tetragonal ScSnTe (space group P4/nmm), substitutional In on the Sc site (In_Sc), 1-in-8 replacement
functional: PBEsol
D(E) averaged from about 0.4 eV below to about 0.4 eV above EF: 0.543 states/eV per atom

monoclinic Sn3O4 (space group P2_1/c), substitutional Ti on the Sn site (Ti_Sn) (6-fold site), 1-in-12 replacement
functional: MACE-MPA-0 (machine-learned potential)
remark: doubtful: it includes the strain energy of another functional's geometry
substitutional energy: -3.93 eV

monoclinic Al7P4As3 (space group C2)
functional: HSE06
calculated largest gap near EF: 2.171 eV
calculated gap between the highest occupied and lowest unoccupied levels: 2.171 eV

monoclinic K2SnBr4 (space group C2/m), (001)-oriented surface, 15.7 Å thick film
functional: r2SCAN
specific surface energy: 0.15 J/m^2

monoclinic MnBSi (space group P2_1/m), (010)-oriented surface, 4.3 Å thick film
functional: PBEsol+SOC
net magnetic moment μ: 0.44 μB per atom

MnAl12 (space group Im-3), Pb substituting for Al, 1 in 24
functional: HISS
D(E) averaged from about 0.4 eV below to about 0.4 eV above EF: 0.226 states/eV per atom

tetragonal Co8Ga (space group I4/mmm), (001)-oriented surface, 5.2 Å thick film
functional: r2SCAN
net magnetic moment μ: 1.64 μB per atom

monoclinic Mg4Pd9AuP4 (space group Cm), closely spaced dopants
functional: HSE06
remark: doubtful: it includes the strain energy of another functional's geometry
E_int of the pair (< 0 for attraction): 0.764 eV

cubic MgFeIr2 (space group Fm-3m)
functional: MVS
D(E) averaged from about 0.2 eV below to about 0.2 eV above EF: 0.303 states/eV per atom
mean carrier speed at the Fermi energy: 6.865 10⁵ m/s
spin polarization P close to the Fermi level: 31.79 %
maximum local spin moment: 3.409 Bohr magnetons

Ag3Al5 (space group Cm), (010) surface, 7.3 Å film
functional: BEEF-vdW
D(E) averaged from about 0.2 eV below to about 0.2 eV above EF: 0.398 states/eV per atom

monoclinic BaSrHf2O6 (space group Pm)
functional: LDA
average volume per atom: 19.2 Å3/atom

Y2ZrP3 (space group I4/mmm), (100) surface, 3.9 Å film
functional: r2SCAN
work function: 3.24 eV

orthorhombic BaGa2Ge2 (space group Cmcm)
functional: HSEsol
D(E) averaged from about 0.2 eV below to about 0.2 eV above EF: 0.102 states/eV per atom

tetragonal K2Na2OBr2 (space group I4/mmm)
functional: WC
conduction-band effective mass: 0.37 mₑ

tetragonal Mn4FeNi15 (space group P4/mmm), substitutional Co on the Ni site (Co_Ni) (site 4 of 6), doped with 6.67% cobalt
functional: PBEsol
D(E) averaged from about 0.4 eV below to about 0.4 eV above EF: 1.071 states/eV per atom
spin polarization P close to the Fermi level: 7.71 %
total magnetic moment per cell: 23.32 Bohr magnetons
maximum local spin moment: 3.126 Bohr magnetons

Ca3Lu4O9 (space group R3), neutral Lu vacancy (site 1 of 4), 32-atom cell
functional: PBEsol
calculated largest gap near EF: 3.804 eV
calculated gap between the highest occupied and lowest unoccupied levels: 0.000 eV